Calculated properties

AlBN$_{2}$ [P3m1, trigonal], P = 5 GPa by r2SCAN → hole eff. mass (directional harmonic avg.) 0.864 m_e
YSc2In2N5 [I4/mmm] by LDA → computed energy band gap 0.39 eV
Pt$_{3}$Ni$_{3}$GeSi$_{2}$ [Pm, monoclinic] by MACE-MPA-0 (machine-learned potential) → bulk modulus K 179 GPa
BaPbHf$_{2}$O$_{6}$ (barium lead hafnium oxide) [P4/mmm, tetragonal] by PBE → computed energy band gap 3.48 eV